Calculated properties

We ran r2SCAN on a neutral Cu vacancy in Ag2CuTaTe4 (P-42m) and found that its total magnetic moment difference (cell with one vacancy minus perfect cell) is 0.00 μ_B.
We ran r²SCAN+U on the Vac_{O}[0] defect in NiGe(OH)6 (P2_1) and found that its total magnetic moment difference (cell with one vacancy minus perfect cell) is 0.00 μ_B.
When the Vac_{O}[0] defect in InGeAsO6 (P312) is calculated with HSE06, the total magnetic moment difference (cell with one vacancy minus perfect cell) is 0.00 μ_B.
When a neutral Al vacancy in YAl3C3 (R3m) is calculated with r2SCAN, the total magnetic moment difference (cell with one vacancy minus perfect cell) is 0.00 μ_B.
When the Vac_{Zn}[0] defect in BiZnAsO6 (P-31c) is calculated with r2SCAN, the total magnetic moment difference (cell with one vacancy minus perfect cell) is 0.00 μ_B.
We ran r2SCAN on the Vac_{O}[0] defect in Pb3Zr2TiO9 (P3m1) and found that its total magnetic moment difference (cell with one vacancy minus perfect cell) is 0.00 μ_B.
When the Vac_{O}[0] defect in orthorhombic SrIrO3 is calculated with r2SCAN, the total magnetic moment difference (cell with one vacancy minus perfect cell) is 0.05 μ_B.
When the Vac_{Ge}[0] defect in Ti3Ge2N2 (P6_3/mmc) is calculated with r2SCAN, the total magnetic moment difference (cell with one vacancy minus perfect cell) is 0.00 μ_B.
We ran r²SCAN+rVV10 on the Vac_{In}[0] defect in In4Sb3Se (I-42m) and found that its total magnetic moment difference (cell with one vacancy minus perfect cell) is 0.00 μ_B.
When the Vac_{Ag}[0] defect in Rb13Ag2P5 (P-3m1) is calculated with r²SCAN+rVV10, the total magnetic moment difference (cell with one vacancy minus perfect cell) is 1 μ_B.
We ran r²SCAN+rVV10 on the Vac_{Cd}[0] defect in Mg2Cd3TeS4 (I-4m2) (remark: unsure) and found that its total magnetic moment difference (cell with one vacancy minus perfect cell) is 0.00 μ_B.
We ran r²SCAN+U on the Va_{O}[0] defect in garnet-type Na3Sc2V3O12 and found that its total magnetic moment difference (cell with one vacancy minus perfect cell) is 2 μ_B.
We ran r2SCAN on the Vac_{Se}[0] defect in BaSr8CaSi4Se8 (Pmn2_1) and found that its total magnetic moment difference (cell with one vacancy minus perfect cell) is 0.00 μ_B.
When the Vac_{O}[0] defect in Mg4W3TeO16 (C2) is calculated with HSE06, the total magnetic moment difference (cell with one vacancy minus perfect cell) is 0.00 μ_B.
When the Vac_{O}[0] defect in Zn2Mn6Sb16O33 (P1) is calculated with r²SCAN+U, the total magnetic moment difference (cell with one vacancy minus perfect cell) is 0.00 μ_B.
We ran r2SCAN on the Vac_{O}[0] defect in Ca3MoO6 (P2_1/c) (remark: unsure) and found that its total magnetic moment difference (cell with one vacancy minus perfect cell) is 0.00 μ_B.
We ran PBEsol on the Vac_{In}[0] defect in Zr7RhInAl (P4/mmm) and found that its total magnetic moment difference (cell with one vacancy minus perfect cell) is 0.00 μ_B.
We ran r2SCAN on the Vac_{Al}[0] defect in Rh2AlB2 (Cmmm) and found that its total magnetic moment difference (cell with one vacancy minus perfect cell) is 0.00 μ_B.
We ran r2SCAN on the Vac_{Zn}[0] defect in Pd12ZnSb3 (P4/mmm) and found that its total magnetic moment difference (cell with one vacancy minus perfect cell) is 0.00 μ_B.
We ran PBEsol on a neutral O vacancy in KBa3Ir2Ta2O12 (Pn-3m) and found that its total magnetic moment difference (cell with one vacancy minus perfect cell) is 1.01 μ_B.
We ran r2SCAN on the Vac_{O}[0] defect in Ba4Pt6O19 (I23) and found that its total magnetic moment difference (cell with one vacancy minus perfect cell) is 0.30 μ_B.
We ran r²SCAN+U on the Vac_{Mo}[0] defect in LiMoO2 (Fd-3m) and found that its total magnetic moment difference (cell with one vacancy minus perfect cell) is 0.00 μ_B.
When a neutral Ni vacancy in Ni3Pt2 (P-1) is calculated with r2SCAN, the total magnetic moment difference (cell with one vacancy minus perfect cell) is -0.85 μ_B.
We ran r²SCAN+rVV10 on the Vac_{Hg}[0] defect in Hg3IrBr9 (P-3) and found that its total magnetic moment difference (cell with one vacancy minus perfect cell) is 2 μ_B.
We ran r2SCAN on the Vac_{Ba}[0] defect in BaIrAs3 (I4mm) and found that its total magnetic moment difference (cell with one vacancy minus perfect cell) is 0.00 μ_B.
We ran r2SCAN on the Va_{O}[0] defect in VSbO5 (P-1) and found that its total magnetic moment difference (cell with one vacancy minus perfect cell) is 0.00 μ_B.
We ran r2SCAN on the Vac_{Cu}[0] defect in Ni2CuGaAl2 (P-3m1) and found that its total magnetic moment difference (cell with one vacancy minus perfect cell) is 0.00 μ_B.
We ran r2SCAN on the Vac_{Si}[0] defect in Si2As2H7 (P2_1/c) and found that its total magnetic moment difference (cell with one vacancy minus perfect cell) is 0.00 μ_B.
When the Vac_{Fe}[0] defect in MnFe3NiAl3 (R-3m) is calculated with r2SCAN, the total magnetic moment difference (cell with one vacancy minus perfect cell) is 1.43 μ_B.
When the Vac_{Se}[0] defect in Sr3SnSeS3 (Pmn2_1) is calculated with r2SCAN, the total magnetic moment difference (cell with one vacancy minus perfect cell) is 0.00 μ_B.
We ran r2SCAN on a neutral N vacancy in Be5CN2 (I-4m2) and found that its total magnetic moment difference (cell with one vacancy minus perfect cell) is 1 μ_B.
We ran r²SCAN+rVV10 on the Vac_{Te}[0] defect in Li5InTe3 (P-3m1) and found that its total magnetic moment difference (cell with one vacancy minus perfect cell) is 0.00 μ_B.